Computed values

rhombohedral KO3I (space group R3m), (11-20) surface, 12.3 Å film
functional: PBEsol
EA: 3.22 eV

SrCaCu2As2(11-20) surface (space group P-3m1), 8.3 Å thick layer
functional: SG4
EA: 2.95 eV

RbGeF2Cl(0 1 0) surface (space group P2_1/m), 12.0 Å thick layer
functional: r²SCAN-L
EA: 2.14 eV

Gadox (Gd2O2S), (10-11) slab, 11.8 Å thick layer
functional: r2SCAN
EA: 1.48 eV